Calculated properties

| Formula | Space group | Theory | Shear modulus (Hill average) [GPa] | Young's modulus (Hill average) [GPa] | Elastic constant C11 [GPa] | Elastic constant C12 [GPa] | Elastic constant C13 [GPa] | Elastic constant C33 [GPa] |
|---|---|---|---|---|---|---|---|---|
| Al7As5Sb2 | R3m, rhombohedral | PET-OMAD-S+D3(BJ) (machine-learned potential) | 32.08 | 82.75 | 112.7 | 43.75 | 37.50 | 127.6 |